DFT results

| formula | space group | case | theory | remark | result | experimental value |
|---|---|---|---|---|---|---|
| Sb4Se3Te3 | P2/m | nanosheet, 2 layers | r²SCAN+rVV10 | - | ⟨dNN⟩ 2.867 Å; thickness between the outermost atoms 17.74 Å; average interlayer spacing 10.17 Å | - |
| TiO2(B) | C2/m | (100) surface, 17.3 Å film | PBEsol+U | - | EA 4.0 eV | TiO2 (phase not stated): electron affinity 3.9 eV |
| Al2AsSb (11-20) surface | R3m | 18.7 Å film | HSE06 | - | EA 4.1 eV | - |
| alpha-Sr2VO4 (001) surface | - | 6.3 Å film | AM05 | doubtful: it includes the strain energy of another functional's geometry | surface energy γ 0.7 J m⁻² | - |